First-principles data

| crystal | system | theory | remark | result |
|---|---|---|---|---|
| hydroxylated α-Al2O3(0001) with 15.3 bridging OH/nm² | reaction Ru(dmbd)(CO)3 → Ru(dmbd)(CO)2* + CO (neutral ligand's displacement; dmbd = 2,3-dimethylbutadiene), lateral cell area of 1.37 nm² | HSE06-D3(BJ)//r2SCAN+rVV10 | not checked against measurements | adsorption energy before reaction (negative if bound) -0.72 eV; reaction energy (from the separated reactants to the separated products) 0.52 eV; reaction energy (from the separated reactants to the separated products, at the best site found) 0.39 eV; reaction energy (from the separated reactants to the adsorbed products, before desorption) 0.26 eV; desorption energy of the gaseous product 0.25 eV |
| H-covered Si(001)-2×1 with rebonded SB steps | reaction BH3(g) + H* → BH2* + H2(g) (exchange with a surface group; the two bonds swap partners) at a surface Si atom that is rebonded to a step, 4.73 nm² cell | r2SCAN+rVV10 | not checked against measurements | adsorption energy before reaction (negative if bound) -0.84 eV |